When SrNi2P4 (space group I4/mmm) is calculated with r²SCAN, the states at the Fermi level is 0.30 per eV per atom.

We ran r²SCAN on CsNa(NH2)2 (space group P3_221) and found that its energy above hull is 0.0 meV/atom, its cohesive energy is 3.00 eV/atom and its density is 2.74 g/cm³.

We ran r²SCAN on hexagonal yttrium hydroxide and found that its electron mass (in the ab plane) is 0.65 m_e and its electron mass (along c) is 0.59 m_e.

We ran r²SCAN on Ni4Rh3 (space group I4/mmm) and found that its net moment is 0.86 μB/atom.

We ran r2SCAN+rVV10 on Y8SnBi3Te4 (space group R-3m) and found that its electrons per atom (filled shells, Y 4d) is 2.1, its electrons per atom (filled shells, Sn 5s) is 1.4, its band centre from the Fermi level (filled shells, Sn 5s) is -7.73 eV, its electrons per atom (filled shells, Sn 5p) is 3.3, its band centre from the Fermi level (filled shells, Sn 5p) is -2.02 eV and its electrons per atom (filled shells, Bi 6s) is 1.6.

We ran r²SCAN on V2FeGe (space group P2_1/m) and found that its mean Bader basin volume (V) is 10.8 Å³, its mean Bader basin volume (Fe) is 13.2 Å³ and its mean Bader basin volume (Ge) is 17.2 Å³.

We ran r²SCAN on MgGa2Bi (space group P4/mmm) and found that its states at Fermi level with spin-orbit coupling is 0.33 per eV per atom.

When Ba2BiNbO6 (space group C2/m) is calculated with r²SCAN, the electron mass (at 5° from the normal to the ab plane) is 0.49 m_e, the electron mass (along b) is 0.54 m_e and the electron mass (at 5° from a) is 0.97 m_e.

We ran r²SCAN on Ca4Mg3Zn2 (space group C2/m) and found that its elastic constant (C11) is 33.5 GPa, its elastic constant (C12) is 28.7 GPa, its elastic constant (C13) is 15.7 GPa, its elastic constant (C22) is 34.9 GPa, its elastic constant (C23) is 25.5 GPa and its elastic constant (C33) is 36.6 GPa.

When BaBe2(BO3)2 (space group C2/c) is calculated with r²SCAN, the nearest neighbours (B–O) is 1.37 Å, the nearest neighbours (Be–O) is 1.61 Å and the nearest neighbours (Ba–O) is 2.78 Å.

We ran r2SCAN+U on CuNi2IrO6 (space group R3) and found that its volume is 10.0 Å³/atom.

When Pd6AuSn2 (space group C2/m) is calculated with r²SCAN, the interband ε2 (0.5 eV) is 63, the interband ε2 (0.75 eV) is 48, the interband ε2 (1 eV) is 24, the interband ε2 (1.25 eV) is 15, the interband ε2 (1.5 eV) is 13 and the interband ε2 (2 eV) is 11.

We ran r2SCAN+rVV10 on CsSbH2Cl8 (space group P-1) and found that its mean electron mass is 2.70 m_e.

We ran r²SCAN on NdCo4B (space group P6/mmm) and found that its reflectance (450 nm) is 54 %, its reflectance (550 nm) is 57 %, its reflectance (633 nm) is 59 % and its reflectance (650 nm) is 60 %.

When SrAg2Au3 (space group P6/mmm) is calculated with r²SCAN, the permittivity at 633 nm (ε1) is -13 and the permittivity at 633 nm (ε2) is 7.4.

When TaNbSi2As2 (space group P4mm) is calculated with r²SCAN, the permittivity at 633 nm (ε1) is 19 and the permittivity at 633 nm (ε2) is 17.

When NaV3(SO4)2(OH)6 (space group R-3m) is calculated with HSE, the computed least direct gap is 3.12 eV.

When cubic perovskite cesium magnesium fluoride is calculated with r²SCAN, the volume is 14.8 Å³/atom.

When ZnGaAlTeSe3 (space group P1) is calculated with HSE, the computed band gap is 2.62 eV.

When CaIrAl2 (space group Pnma) is calculated with r²SCAN, the field gradient Vzz (Ca) is 3.62 ×10²¹ V/m², the field gradient's asymmetry (Ca) is 0.89, the quadrupole coupling size (Ca) is 3.57 MHz, the highest NQR line (Ca) is 0.700 MHz, the field gradient Vzz (Al) is 4.54 ×10²¹ V/m² and the field gradient's asymmetry (Al) is 0.63.

When Fe5Co (space group P4/mmm) is calculated with r²SCAN, the colour CIELAB (L*) is 78, the colour CIELAB (a*) is 0.00, the colour CIELAB (b*) is 3 and the colour CIELAB (C*) is 3.

We ran r²SCAN on Y3Cu7Zn2 (space group R-3m) and found that its states at the Fermi level per eV per atom of its element (Y 4d) is 1.06, its states at the Fermi level per eV per atom of its element (Cu 3d) is 0.12 and its states at the Fermi level per eV per atom of its element (Zn 3d) is 0.013.

We ran r2SCAN+rVV10 shifted to the HSE06 gap on YAlSe3 (space group Pm) and found that its computed onset above band gap is 0.13 eV, its onset of direct absorption at 10 per μm is 3.58 eV, its direct absorption at 589 nm is 0.00 per μm and its efficiency of an ideal solar cell 0.5 μm thick by direct absorption is 10.9 %.

We ran r²SCAN on LaIr3P2 (space group C2/m) and found that its volume is 16.5 Å³/atom.